DFT results

[HISS] Hf2TaMoSi2 [Pmc21, #26], (110) facet, thickness t = 9.7 Å (remark: doubtful: it includes the strain energy of another functional's geometry): surface energy γ = 3.23 J/m^2
[r2SCAN] hexagonal WSi2 [P6222], Br substituting for W, 1 in 9: computed energy separation between the highest filled and lowest empty states = 0.000 eV